r2SCAN+rVV10 run on CuBaSb in #194, V_Sb (q = 0) center, Sb-rich limit finished: unrelaxed formation energy = 4.21 eV
r2SCAN with HSE06 band edges run on β-SrNH, V_H center, at the allowed chemical potentials that minimize its formation energy finished: formation energy with Fermi level in mid gap = 0.82 eV